the gas-phase dissociative ionization e⁻ + Ge(vinyl)3 → Ge(vinyl)2 + C2H3⁺ + 2 e⁻ / B2GP-PLYP-D3(BJ)//ωB97X-D3(BJ) (remark: not checked against measurements) / 0 K thermochemical limit for the reaction: 10.87 eV
bare α-quartz SiO2(0001), closed by siloxane bridges, band of the symmetric C-H stretch of CH2 bonded to C and N (mixed with the antisymmetric C-H stretch of CH3 bonded to C; the higher in wavenumber of 2 such; one mode per cell) at the reacting site after the step Hf(NEtMe)4 → Hf(NEtMe)3* + NEtMe*, 1.4 nm² cell / r²SCAN+rVV10 (remark: not checked against measurements; the product may have lower forms) / IIR per cell (E ⊥ surface): 1.8 km/mol
GaAs, Cl substitutional on As, charge +2 / r²SCAN (remark: rough, as a distortion around the defect is nearly unstable) / Cl self-force constant (same in all directions): 1.7 eV/Å²
gaseous TaMeCl4, name: tetrachloro(methyl)tantalum / binary-encounter-Bethe (BEB) theory on Hartree-Fock orbitals with an ωB97M-V threshold (remark: not checked against measurements; Hartree-Fock's electronic state may differ from DFT's) / maximum total electron ionization cross section σ_max: 18.4 Å² / electron kinetic energy at the ionisation cross-section peak (E_peak): 73 eV
InGaZnO₄ with an amorphous structure, Ga atom (bonded to 4 O; 2.91 Å from the defect) at interstitial H (charge -1; as H on metal; nearest metals Zn at 1.7 Å, In at 1.8 Å, Zn at 2.8 Å, In at 2.8 Å and Ga at 2.9 Å) / LAK on r²SCAN geometries (remark: such values missed their lab check; a learned potential made the glass; usually not the lowest form at this charge) / ⁷¹Ga quadrupole coupling constant (C_Q): 12.7 MHz
cubic diamond (C), Te on a lattice site, charge -1, 1 unpaired electron, Te relaxed off the site, no free-carrier scattering, 1e20 defects/cm³ / r²SCAN + T-matrix and Boltzmann transport (remark: this method missed its lab check on dopants that give free carriers; leaves out scattering by the defect's spin or reorientation) / average defect scattering rate of 4 THz phonons from mass contrast alone: 7.7 ns⁻¹ / average defect scattering rate of 6 THz phonons from mass contrast alone: 170 ns⁻¹ / average defect scattering rate of 8 THz phonons from mass contrast alone: 810 ns⁻¹ / average defect scattering rate of 12 THz phonons from mass contrast alone: 98 ns⁻¹ / average defect scattering rate of 16 THz phonons from mass contrast alone: 59 ns⁻¹ / average defect scattering rate of 24 THz phonons from mass contrast alone: 76 ns⁻¹
As + Ag system (two neutral atoms in free space), lowest electronic state found, positive if the Ag end is positive / scalar-relativistic r²SCAN / dipole moment at R = 0.3 Å: -1.70 D / dipole moment at R = 0.4 Å: -1.67 D / dipole moment at R = 0.45 Å: -1.80 D / dipole moment at R = 0.5 Å: -1.04 D / dipole moment at R = 0.6 Å: -1.54 D / dipole moment at R = 0.7 Å: -1.83 D
anatase TiO2 with 5 Sn for Ti in 8 formula units, one quasi-random cell, stress-free, space group P2, the ideal anatase cell's axes a ≤ b / LDA (remark: not checked against measurements; includes local shifts around the defects) / mean Ti polar displacement along the a axis: 0.004 Å / avg. Ti polar shift ∥ b: 0.004 Å / average Ti polar off-centering along c: 0.000 Å / ionic polarization calculated from formal charges: 0.1 μC/cm2
amorphous indium-gallium oxide (3:1 In:Ga), O atom (bonded to 2 In and 1 Ga; 3.25 Å from the defect) at an O vacancy (charge 0; the missing O was bonded to 3 In; nearest metals In at 1.8 Å, In at 2.2 Å, In at 2.3 Å, In at 2.8 Å and Ga at 3.8 Å) / HSE06 on r²SCAN geometries (remark: such values missed their lab check; a learned potential made the glass) / ¹⁷O quadrupolar coupling constant C_Q: 5.86 MHz
amorphous HfO₂ surface with an OH density of 6.7 nm⁻², reaction O-H* + HfI4 → O-HfI3* + HI at a full inhibitor layer of (dimethylamino)trimethylsilane (bound by SiMe3(NMe2) + H* → SiC3H9* + C2H7N; 2.5 per nm²), 1.19 nm² cell, gas at 10 Pa / transition-state theory on ωB97M-V//r²SCAN+rVV10 (remark: not checked against measurements; one patch of a glass that a learned potential made; with estimated vibrations) / log10 of net reaction events per site per second at 150 °C, disregarding competing reactions: -4.4 / log10 of net reaction events per site per second at 250 °C, disregarding competing reactions: -1.9 / log10 of net reaction events per site per second at 350 °C, disregarding competing reactions: -1.8
amorphous Ta₂O₅ surface with an OH density of 4.7 nm⁻², HfCl4 adsorbed on a full inhibitor layer of ethanol (bound by EtOH + OH* → C2H5O* + H2O; 4.7 per nm²), 1.27 nm² cell / rev-vdW-DF2//r²SCAN+rVV10 (remark: not checked against measurements; one patch of a glass that a learned potential made; the slab has a lower form) / molecular adsorption energy (negative if bound): -0.38 eV
wurtzite BeO containing 41.7 at.% magnesium relative to total cations, stress-free, one quasi-random Be28Mg20O48 cell / HSE06 (remark: this method missed its lab check) / computed band gap (counting any defect levels): 6.29 eV
gaseous CoCp⁻, quartet, anion of: (cyclopentadienyl)cobalt / r²SCAN-D4//ωB97X-D3(BJ) (remark: the doublet is spin-contaminated, so the true gap may differ much; a structure keeps a stray imaginary mode) / ΔEel(quartet → doublet): 0.35 eV
tetragonal Mo₂N (I4₁/amd, No. 141), isolated [100] nanowire with a diameter of 0.46 nm, made, 6 atoms per repeat, as Mo4N2, 300 K, current along the wire, by projection on atomic spheres / r²SCAN (remark: magnetic here, unlike the bulk, perhaps spuriously; another spin state competes) / fraction of the ballistic conductance carried by undercoordinated atoms: 44.0 %
oxidative addition reaction [Rh(acac)] + H₂O → [RhH(acac)(OH)] in the gas phase, acac: acetylacetonate / ωB97M-V//ωB97X-D3(BJ) (remark: this method missed its lab check on transition metals' reaction enthalpies; a ground state's spin is unsure) / enthalpy of reaction at 298 K: -55.6 kJ mol⁻¹ / Gibbs free energy of reaction at 100 °C and 1 bar: 3.1 kJ mol⁻¹ / Gibbs free energy of reaction at 200 °C and 1 bar: 18.9 kJ mol⁻¹ / Gibbs free energy of reaction at 300 °C and 1 bar: 34.6 kJ mol⁻¹ / Gibbs free energy of reaction at 400 °C and 1 bar: 50.1 kJ mol⁻¹
H-covered Si(001)-(2×1) with rebonded SB step edges, apart from the reacting sites, reaction SiH2Cl2(g) → SiH2Cl* + Cl* (dissociative adsorption) at the two atoms of the upper terrace's last dimer (bare Si and bare Si), 4.73 nm² cell / RPBE//r²SCAN+rVV10 (remark: not checked against measurements) / E_ads before reaction (negative = bound): 0.12 eV / overall reaction energy, from the separated reactants to the product: -1.68 eV
disordered RuO₂ on Ru(0001) with an OH density of 3.8 nm⁻² (ruthenium native-oxide model), tricarbonyl(trimethylenemethane)ruthenium adsorbed on a full inhibitor layer of acetic acid (bound by AcOH + OH* → C2H3O2* + H2O; 3.8 per nm²), less one molecule per cell,, 1.57 nm² cell / r²SCAN+rVV10 (remark: one patch of a glass that a learned potential made; the reference layer relaxed to a lower form) / shortest O–H distance between the molecule and the surface (O in the molecule, H in the surface): 2.25 Å / height of the precursor's Ru relative to the undisturbed layer's topmost non-H atom: 0.0 Å / net charge of the adsorbed molecule by Bader charge analysis: 0.00 e
Ag-for-Pt substitution in a freestanding 1T-phase PtSe₂ monolayer / r²SCAN+rVV10 (remark: depends on the cell's size; such values missed their lab check) / trap level Et − Ev (1-/2-): 2.11 eV / trap depth Ec − Et (1-/2-): -0.53 eV / ε(-1/-2) vs. vacuum: -3.84 eV
amorphous Ga-Zn oxide (Ga:Zn = 2:1), O atom (bonded to 2 Ga and 2 Zn at 1.87 to 2.09 Å), defect-free, quenched sample 2 / r²SCAN with semicore states (remark: such values missed their lab check; a learned potential made the glass) / ¹⁷O quadrupolar coupling constant C_Q: 3.50 MHz
Ir, Co on a lattice site / RPBE (remark: the same calculation in PBEsol missed its lab check) / Ω_rel: -2.7 Å^3 / formation energy sensitivity to equibiaxial tensile strain in the (111) plane, ∂E_form/∂ε: 85 meV/% / strain derivative of the defect formation energy under uniaxial tension along [100]: 25 meV/%
CH2 on S's site in free-standing monolayer 2H-MoS2 / HSE06 (remark: such values missed their lab check) / trap level Et − Ev (0/1-): 2.47 eV / trap depth Ec − Et (0/1-): -0.25 eV / ε(0/-1) vs. vacuum: -3.90 eV
wurtzite GaN with Sc on 16.7% of the cation sites, (0001) film at -3% biaxial strain, one quasi-random Ga40Sc8N48 cell, single domain / GGA-PBEsol (remark: the same calculation in r2SCAN+rVV10 missed its lab check) / out-of-plane d33,f of a substrate-clamped film: 1.44 pm/V
amorphous Si₃N₄ with 4.3 NH₂ and 4.3 NH per 100 Å² of surface, reaction N-H* + HfCp(NMe2)3 → N-Hf(C5H5)(NMe2)2* + HNMe2 (HfCp(NMe2)3 = (cyclopentadienyl)tris(dimethylamido)hafnium) at a full inhibitor layer of butylamine (bound by BuNH2 → C4H11N*; 1.7 per nm²), 1.16 nm² cell / r²SCAN+rVV10 (remark: an unconfirmed saddle; one patch of a glass that a learned potential made; the slab has a lower form) / shorter of the two reacting H-N distances at the TS: 1.29 Å / TS H···N distance, longer reacting contact: 1.31 Å / shorter of the two reacting Hf-N distances at the TS: 2.27 Å / TS Hf···N distance, longer reacting contact: 2.42 Å
self-trapped holes (peroxide, charge state +2) in amorphous In-Ga-O (In:Ga = 1:1), on atoms within a few Å of an O site at the top of the valence band, originally bonded to In at 2.00 Å, In at 2.04 Å / HSE06 (remark: a learned potential made the glass; not checked against measurements, and a related check on crystals missed; one site in one model; includes a lasting rearrangement of the glass) / trap depth Ec − Et (2+/0): 1.51 eV / trap level Et − Ev (2+/0): 0.99 eV